[r²SCAN] Ti4Nb2Mn (space group C2/m): number of electrons in occupied 3d states per Ti atom = 2.9, Ti 3d-band center vs. EF (occupied states) = -1.34 eV, number of electrons in occupied 4d states per Nb atom = 4.5, Nb 4d-band center vs. EF (occupied states) = -1.88 eV, number of electrons in occupied 3d states per Mn atom = 6.0, Mn 3d-band center vs. EF (occupied states) = -1.62 eV
[r²SCAN] orthorhombic CaLa5Mg6 (space group No. 65): Ca–Mg nearest-neighbor distance = 3.42 Å, La–Mg nearest-neighbor distance = 3.43 Å
[r²SCAN] monoclinic Mn4Al3 (space group No. 12): average Bader volume of Mn = 15.2 Å3, average Bader volume of Al = 13.4 Å3
[r²SCAN] orthorhombic Zr2Ag (space group No. 63): imaginary part of the interband dielectric function at 0.5 eV = 70, imaginary part of the interband dielectric function at 0.75 eV = 53, imaginary part of the interband dielectric function at 1 eV = 42, imaginary part of the interband dielectric function at 1.25 eV = 38, imaginary part of the interband dielectric function at 1.5 eV = 31, imaginary part of the interband dielectric function at 2 eV = 22
[r²SCAN] rhombohedral ScMg2Zn9 (space group No. 166): 450 nm reflectance = 66 %, 550 nm reflectance = 66 %, 633 nm reflectance = 62 %, 650 nm reflectance = 62 %
[r²SCAN] cubic MnIrCuGa (space group No. 216): magnitude of the Mn spin magnetic moment with spin-orbit coupling = 3.77 μ_B
[r2SCAN+rVV10] C8H4ClN2OTl (space group P21/c): conduction-band effective mass = 8.00 m₀
[r²SCAN] monoclinic KYbSiS4 (space group No. 4): magnitude of the Yb spin magnetic moment with spin-orbit coupling = 0.65 μ_B
[r²SCAN] Y3IrZn3 (space group C2/m): ρλ product along the least favorable axis = 36.6 ×10⁻¹⁶ Ω m²
[r²SCAN] trigonal AcPdIrO6 (space group No. 163): E_hull = 28 meV atom⁻¹, E_coh = 5.09 eV/atom, calculated density = 8.11 g cm⁻³, DFT+SOC formation energy = -1.564 eV/atom
[r²SCAN] monoclinic V2W3Mo2 (space group No. 12): imaginary part of the interband dielectric function at 0.5 eV = 50, imaginary part of the interband dielectric function at 0.75 eV = 41, imaginary part of the interband dielectric function at 1 eV = 39, imaginary part of the interband dielectric function at 1.25 eV = 36, imaginary part of the interband dielectric function at 1.5 eV = 31, imaginary part of the interband dielectric function at 2 eV = 25
[r²SCAN] monoclinic Li5SiP3 (space group No. 9): number of electrons in occupied 3p states per Si atom = 2.5, number of electrons in occupied 3p states per P atom = 4.5, mean energy of the filled phosphorus 3p states measured from the valence band edge = -1.76 eV